First-principles data

| Crystal | Space group | Theory | E_form [eV/atom] | experimental value |
|---|---|---|---|---|
| ZnY₄Se₂ | C2/m | r²SCAN+rVV10 | -1.21 | - |
| CaGeSi | R-3m | r²SCAN | -0.49 | - |
| YKCl₄ | P2/c | r²SCAN+rVV10 | -2.57 | - |
| KDP-type monoammonium arsenate | - | r²SCAN | -0.91 | formation enthalpy -251.47 kcal/mol (298 K) |
| AuRhSb₄ | P2₁/c | r²SCAN | -0.28 | - |
| Ru₂Zr₃Sc₂ | C2/m | r²SCAN | -0.35 | - |
| Ta₃Se₂ | Aem2 | r²SCAN+rVV10 | -0.62 | - |
| MgTiAuIn | P4mm | r²SCAN | -0.36 | - |